Formula  System  Theory  Remark  Result
pair of neutral Kr and Ir atoms in vacuum  lowest state found, referenced to the free atoms  scalar-relativistic Hartree-Fock  not checked against measurements; lacks spin-orbit coupling, which matters here  interaction energy (1.8 Å apart) 8.708 eV; interaction energy (2 Å apart) 4.471 eV; interaction energy (2.2 Å apart) 2.496 eV; interaction energy (2.4 Å apart) 1.413 eV; interaction energy (2.6 Å apart) 0.899 eV; interaction energy (2.8 Å apart) 0.636 eV
pair of neutral O and K atoms in vacuum  lowest state found, referenced to the free atoms  scalar-relativistic LDA  not checked against measurements  interaction energy (1.4 Å apart) 1.188 eV; interaction energy (1.5 Å apart) -0.523 eV; interaction energy (1.6 Å apart) -1.751 eV; interaction energy (1.8 Å apart) -3.141 eV
pair of neutral Ag and Tl atoms in vacuum  lowest state found, referenced to the free atoms  scalar-relativistic r²SCAN  not checked against measurements  interaction energy (0.4 Å apart) 8407.1 eV; interaction energy (0.45 Å apart) 5870.4 eV; interaction energy (0.5 Å apart) 4235.5 eV; interaction energy (0.6 Å apart) 2365.9 eV; interaction energy (0.7 Å apart) 1368.6 eV; interaction energy (0.8 Å apart) 811.8 eV
an isolated pair of neutral Ag and Te atoms  lowest electronic state found, relative to the separate atoms  scalar-relativistic Hartree-Fock  not checked against measurements  interaction energy (0.8 Å apart) 693.4 eV; interaction energy (0.9 Å apart) 441.5 eV; interaction energy (1 Å apart) 285.8 eV; interaction energy (1.1 Å apart) 183.1 eV; interaction energy (1.2 Å apart) 117.1 eV; interaction energy (1.3 Å apart) 75.51 eV
pair of neutral Ar and I atoms in vacuum  lowest state found, referenced to the free atoms  scalar-relativistic LDA  not checked against measurements  interaction energy (1.2 Å apart) 83.99 eV; interaction energy (1.3 Å apart) 57.33 eV; interaction energy (1.4 Å apart) 39.27 eV; interaction energy (1.5 Å apart) 27.20 eV; interaction energy (1.6 Å apart) 19.11 eV; interaction energy (1.8 Å apart) 9.567 eV
pair of neutral As and Mo atoms in vacuum  lowest state found, referenced to the free atoms  scalar-relativistic LDA  not checked against measurements  interaction energy (0.3 Å apart) 8723.2 eV; interaction energy (0.35 Å apart) 5847.9 eV; interaction energy (0.4 Å apart) 4050.4 eV; interaction energy (0.45 Å apart) 2923.4 eV; interaction energy (0.5 Å apart) 2140.3 eV; interaction energy (0.6 Å apart) 1126.0 eV
pair of neutral Na and Ti atoms in vacuum  lowest state found, referenced to the free atoms  scalar-relativistic Hartree-Fock  not checked against measurements  interaction energy (0.125 Å apart) 11909.3 eV; interaction energy (0.15 Å apart) 8664.4 eV; interaction energy (0.2 Å apart) 4971.0 eV; interaction energy (0.25 Å apart) 3108.6 eV; interaction energy (0.3 Å apart) 2095.2 eV; interaction energy (0.35 Å apart) 1495.4 eV
an isolated pair of neutral Na and Rh atoms  lowest electronic state found, relative to the separate atoms  scalar-relativistic CCSD(T)  not checked against measurements  interaction energy (0.7 Å apart) 319.9 eV; interaction energy (0.8 Å apart) 199.7 eV; interaction energy (0.9 Å apart) 127.5 eV; interaction energy (1 Å apart) 81.18 eV; interaction energy (1.1 Å apart) 51.13 eV; interaction energy (1.2 Å apart) 31.96 eV
an isolated pair of neutral Ca and Tc atoms  lowest electronic state found, relative to the separate atoms  scalar-relativistic r²SCAN  not checked against measurements; r2SCAN's free Tc atom has a configuration that isn't the lowest in CCSD(T)  interaction energy (1.5 Å apart) 9.529 eV; interaction energy (1.6 Å apart) 5.195 eV; interaction energy (1.8 Å apart) 1.223 eV; interaction energy (2 Å apart) -0.433 eV; interaction energy (2.2 Å apart) -1.094 eV
an isolated pair of neutral K and Ta atoms  lowest electronic state found, relative to the separate atoms  scalar-relativistic r²SCAN  not checked against measurements; lacks spin-orbit coupling, which matters here  interaction energy (1 Å apart) 143.4 eV; interaction energy (1.1 Å apart) 93.84 eV; interaction energy (1.2 Å apart) 62.29 eV; interaction energy (1.3 Å apart) 41.66 eV; interaction energy (1.4 Å apart) 27.97 eV; interaction energy (1.5 Å apart) 18.75 eV
pair of neutral Rh and Te atoms in vacuum  lowest state found, referenced to the free atoms  scalar-relativistic LDA  not checked against measurements  interaction energy (0.8 Å apart) 641.8 eV; interaction energy (0.9 Å apart) 402.0 eV; interaction energy (1 Å apart) 257.9 eV; interaction energy (1.1 Å apart) 166.3 eV; interaction energy (1.2 Å apart) 105.8 eV; interaction energy (1.3 Å apart) 66.24 eV
an isolated pair of neutral B and Ne atoms  lowest electronic state found, relative to the separate atoms  scalar-relativistic CCSD(T)  not checked against measurements  interaction energy (0.25 Å apart) 793.7 eV; interaction energy (0.3 Å apart) 556.4 eV; interaction energy (0.4 Å apart) 302.2 eV; interaction energy (0.45 Å apart) 221.4 eV; interaction energy (0.5 Å apart) 162.1 eV; interaction energy (0.6 Å apart) 87.82 eV
pair of neutral Ne and Mg atoms in vacuum  lowest state found, referenced to the free atoms  scalar-relativistic MP2  not checked against measurements  interaction energy (2.4 Å apart) 0.362 eV; interaction energy (2.6 Å apart) 0.235 eV; interaction energy (2.8 Å apart) 0.147 eV; interaction energy (3 Å apart) 0.089 eV; interaction energy (3.25 Å apart) 0.045 eV
pair of neutral O and Ga atoms in vacuum  lowest state found, referenced to the free atoms  scalar-relativistic LDA  not checked against measurements  interaction energy (1.5 Å apart) -5.040 eV
pair of neutral O and Hf atoms in vacuum  lowest state found, referenced to the free atoms  scalar-relativistic LDA  not checked against measurements  interaction energy (0.5 Å apart) 838.7 eV; interaction energy (0.6 Å apart) 455.4 eV; interaction energy (0.7 Å apart) 250.3 eV
pair of neutral He and Cs atoms in vacuum  lowest state found, referenced to the free atoms  scalar-relativistic CCSD(T)  not checked against measurements  interaction energy (1 Å apart) 33.43 eV; interaction energy (1.1 Å apart) 24.02 eV; interaction energy (1.2 Å apart) 17.59 eV; interaction energy (1.3 Å apart) 12.99 eV; interaction energy (1.4 Å apart) 9.594 eV; interaction energy (1.5 Å apart) 7.058 eV
an isolated pair of neutral Zr and Lu atoms  lowest electronic state found, relative to the separate atoms  scalar-relativistic CCSD(T)  not checked against measurements  interaction energy (1.8 Å apart) 4.943 eV; interaction energy (2.4 Å apart) -1.023 eV
pair of neutral He and Tc atoms in vacuum  lowest state found, referenced to the free atoms  scalar-relativistic MP2  not checked against measurements  interaction energy (1.3 Å apart) 4.698 eV; interaction energy (1.4 Å apart) 3.365 eV; interaction energy (1.5 Å apart) 2.646 eV; interaction energy (1.6 Å apart) 2.083 eV; interaction energy (1.8 Å apart) 1.307 eV; interaction energy (2 Å apart) 0.864 eV
pair of neutral Ni and Mo atoms in vacuum  lowest state found, referenced to the free atoms  scalar-relativistic LDA  not checked against measurements  interaction energy (0.6 Å apart) 1005.1 eV; interaction energy (0.7 Å apart) 538.0 eV; interaction energy (0.8 Å apart) 301.1 eV; interaction energy (0.9 Å apart) 175.4 eV; interaction energy (1 Å apart) 104.2 eV; interaction energy (1.1 Å apart) 61.79 eV
pair of neutral Cu and Re atoms in vacuum  lowest state found, referenced to the free atoms  scalar-relativistic ωB97M-V  not checked against measurements; lacks spin-orbit coupling, which matters here  interaction energy (1.6 Å apart) 9.436 eV; interaction energy (1.8 Å apart) 3.221 eV; interaction energy (2 Å apart) 0.545 eV; interaction energy (2.2 Å apart) -0.539 eV
pair of neutral B and Bi atoms in vacuum  lowest state found, referenced to the free atoms  scalar-relativistic PBE0  not checked against measurements; lacks spin-orbit coupling, which matters here  interaction energy (0.8 Å apart) 146.1 eV; interaction energy (0.9 Å apart) 91.49 eV; interaction energy (1 Å apart) 58.40 eV; interaction energy (1.1 Å apart) 37.51 eV; interaction energy (1.2 Å apart) 23.86 eV; interaction energy (1.3 Å apart) 14.74 eV
pair of neutral Zn and Cd atoms in vacuum  lowest state found, referenced to the free atoms  scalar-relativistic LDA  not checked against measurements; the basis may hold a barely bound electron too tightly  interaction energy (0.3 Å apart) 8946.9 eV
an isolated pair of neutral K atoms  lowest electronic state found, relative to the separate atoms  scalar-relativistic CCSD(T)  not checked against measurements  interaction energy (0.5 Å apart) 843.9 eV; interaction energy (0.6 Å apart) 518.9 eV; interaction energy (0.7 Å apart) 339.8 eV; interaction energy (0.8 Å apart) 220.4 eV; interaction energy (0.9 Å apart) 143.7 eV; interaction energy (1 Å apart) 97.84 eV
pair of neutral Nb and Tl atoms in vacuum  lowest state found, referenced to the free atoms  scalar-relativistic PBE0  not checked against measurements; lacks spin-orbit coupling, which matters here  interaction energy (1.8 Å apart) 10.95 eV; interaction energy (2 Å apart) 4.119 eV; interaction energy (2.2 Å apart) 0.682 eV; interaction energy (2.4 Å apart) -0.871 eV; interaction energy (2.6 Å apart) -1.464 eV